{"formula": "bare Cu(111)", "case": "Sn atom (bonded to 3 Cu of the surface) of reacted SnI4 (split into I2Sn (on Cu) and 2 × I (on Cu)), coverage 1.14 per nm²", "xc": "r²SCAN+rVV10", "remark": "other products may be lower", "min. Sn-Cu bond length (to surface) [Å]": 2.58, "longest adsorbate–surface Sn–Cu bond [Å]": 2.89, "height z (z = 0 at the top heavy atom of the adsorbate-free surface) [Å]": 2.3}